At the HSE06 level, La on Hf's site in HfZrO4 (P-1) (an ordered alloy) shows a displacement of the La atom from the lattice site (charge +1) of 0.28 Å.